Calculated properties

r2SCAN meta-GGA predicts that MnHfBr6 in R-3 (on the lattice of MnPtBr6) has a mean distance to the nearest neighbour of 2.598 Å and a mean distance from the Hf site to its 6 nearest neighbours of 2.592 Å.
PET-OMAD-S (machine-learned potential) predicts that In2Ga2NP2As in Pmm2 has a formation energy of -0.1 eV per atom.
HSE06 hybrid DFT predicts that Au₆MgAl in Fm-3m, no. 225 (remark: without LO-TO splitting) has a highest zone-center phonon frequency of 217 cm⁻¹.
MACE-MPA-0 (machine-learned potential) predicts that Ag₂CdGeTe₃Se in Cm, no. 8 has a shear modulus (Hill average) of 10.99 GPa, a Young's modulus (Hill average) of 29.89 GPa, a highest zone-centre vibration of the computed cell of 200.7 cm⁻¹, an energy of mixing from Ag2CdGeTe4 and Ag2CdGeSe4 in the I-42m structure of 0.485 meV/atom, a Poisson's ratio (Hill average) of 0.359 and a longitudinal speed of sound in a polycrystal of 2.986 km/s.